Simulation summary

Calculations on the reaction O-SiH2I* + OH → O-SiHI* + H2O (hydrogen abstraction by a radical; following O-H* + SiH2I2 → O-SiH2I* + HI; the grafted Si is bonded to one O of the surface) on low-cristobalite SiO2(101) carrying 4.9 single (Q³) SiOH groups per 100 Å² (simulation cell of area 1.63 nm²) with transition-state theory on RPBE//r2SCAN+rVV10 (remark: not checked against measurements; a lower path may exist; depends by tenths of an eV on whether the radical is hydrogen-bonded; depends on whether the radical takes a hydrogen bond; the saddle may be that of another motion) yield a log10 of the reaction rate per free site (s⁻¹) from the gas phase at 1 Torr and 200 °C of 4.2, a log10 of the reaction rate per free site (s⁻¹) from the gas phase at 1 Torr and 300 °C of 4.2, a log10 of the reaction rate per free site (s⁻¹) from the gas phase at 1 Torr and 400 °C of 4.2 and a decadic logarithm of the unimolecular rate constant (s⁻¹) for reaction of the adsorbed complex at 100 °C of 11.9.